compound & space group & system & functional & remark & result \\
\hline
Pd2Cu7Al2Sn & Imm2 & - & r²SCAN & - & density of states N(E) averaged over approximately E$_F$ ± 0.4 eV 0.316 states/eV per atom \\
delafossite LaCuO$_2$ & - & substitutional W impurity at the Cu site, 1 in 8 & HSE & - & M$_{tot}$ per cell 1 μB \\
LiCrP2O7 & P21 & neutral O vacancy (site 1 of 7), 44-atom cell & r2SCAN+rVV10 & - & M$_{tot}$ per cell 12 μB; maximum spin magnetic moment on a single atom 2.618 μB \\
Ca$_5$P$_3$H & P6$_3$/mcm & neutral missing H atom, 36-atom cell & N12-SX & - & calculated width of the largest electronic gap close to E$_F$ 0.808 eV; calculated energy separation between the highest filled and lowest empty states 0.808 eV; M$_{tot}$ per cell 1 μB; maximum spin magnetic moment on a single atom 0.030 μB \\
Ge & P$\bar{3}$m1 & substitutional Mo, 1 in 36 & r2SCAN+D3(BJ) & - & substitutional energy 2.57 eV \\
ordered Ba$_{0.2}$Sr$_{0.8}$O & C2/m & (010) face, 5.5 Å film & LDA & - & electron affinity (EA) 1.26 eV \\
SnTe$_3$ & P4/mmm & (110) face, 9.4 Å film & GGA-PBEsol & - & density of states N(E) averaged over approximately E$_F$ ± 0.2 eV 0.422 states/eV per atom \\
Ga$_7$As$_2$Sb$_5$ & I$\bar{4}$m2 & neutral missing Ga atom (site 3 of 4), 28-atom cell & HSE & - & calculated width of the largest electronic gap close to E$_F$ 0.367 eV; calculated energy separation between the highest filled and lowest empty states 0.000 eV \\
AlB$_2$ & P6/mmm & substitutional Zn impurity at the Al site, 1 in 8 & MS-B86bl & - & density of states N(E) averaged over approximately E$_F$ ± 0.4 eV 0.136 states/eV per atom \\
CsZnInP$_2$ & C2/m & (010) face, 6.2 Å film & HSE & - & calculated electronic band gap 0.58 eV \\
Cd3HgSe2Te2 & Pm & neutral Se vacancy (next to 3 Cd and 1 Hg), 32-atom cell, from the pure elements & r²SCAN & - & defect formation enthalpy ΔH$_f$ 2.06 eV \\
NaTl$_2$AlF$_6$ & Fm$\bar{3}$m & substitutional Zn impurity at the Tl site, 1 in 8 & DD-RSH-CAM & - & calculated energy separation between the highest filled and lowest empty states 3.604 eV; M$_{tot}$ per cell 1 μB; maximum spin magnetic moment on a single atom 0.336 μB \\
WPtAu & P4/nmm & (101) face, 8.1 Å film & HSE & - & density of states N(E) averaged over approximately E$_F$ ± 0.2 eV 0.491 states/eV per atom \\
FeCoNi & Imm2 & substitutional Al impurity at the Ni site, 1 in 9 & PET-OMat-S (machine-learned potential) & - & substitutional energy -1.01 eV \\
Y2PdCuAl4 & Amm2 & Ga substituting for Al (12-fold site), 1 in 16 & r²SCAN & - & lattice parameter a 6.800 Å; lattice parameter b 4.257 Å; c-axis length 10.20 Å; average distance from the dopant site to its 12 nearest neighbors 2.974 Å; relative change in volume per atom -0.296 % \\
SrScPt2Ga2 & P-3m1 & (11-20) surface, 8.8 Å film & r²SCAN & - & average nearest-neighbor distance ⟨d$_{NN}$⟩ 2.667 Å; z$_{max}$ − z$_{min}$ of the slab's atomic positions 6.809 Å; minimum interatomic distance 2.464 Å \\
Bi$_2$S$_2$Te & R$\bar{3}$m & 2D sheet, 3 layers & HSE06+D3 & - & calculated electronic band gap 1.87 eV \\
Zr$_4$CoAg & P4/mmm & (110) face, 9.0 Å film & HSE12s & doubtful & electron work function 3.78 eV \\
MgPtAgGa & F$\bar{4}$3m & (110) face, 11.1 Å film & BLYP & - & density of states N(E) averaged over approximately E$_F$ ± 0.2 eV 0.337 states/eV per atom \\
USb$_2$ & P4/nmm & substitutional P impurity at the Sb site (5-fold site), 1 in 16 & PET-OMat-S (machine-learned potential) & - & substitutional energy -0.30 eV \\
Ba$_3$Bi$_4$O$_{12}$ & Im$\bar{3}$ & neutral interstitial Bi, 38-atom cell & HSE & - & density of states N(E) averaged over approximately E$_F$ ± 0.4 eV 0.067 states/eV per atom \\
In$_2$BiSe$_2$S$_2$ & Imma & - & SevenNet-0 (machine-learned potential) & - & formation enthalpy -0.44 eV atom⁻¹ \\
Co$_4$Pd$_5$Ni$_4$ & I4/m & - & EAM (force field) & - & elastic stiffness constant C$_{44}$ 82.55 GPa; maximum zone-centre phonon frequency ω$_{max}$ of the modelled cell 252.2 cm^-1; Poisson's ratio from the Hill-averaged bulk and shear moduli 0.364; isotropic aggregate V$_P$ 4.805 km/s; polycrystalline transverse sound velocity 2.224 km/s; Θ$_D$ (elastic) 319.8 K \\
B20 PtAl & P2$_1$3 & substitutional Ta impurity at the Pt site, 1 in 32 & r²SCAN & - & density of states N(E) averaged over approximately E$_F$ ± 0.4 eV 0.216 states/eV per atom \\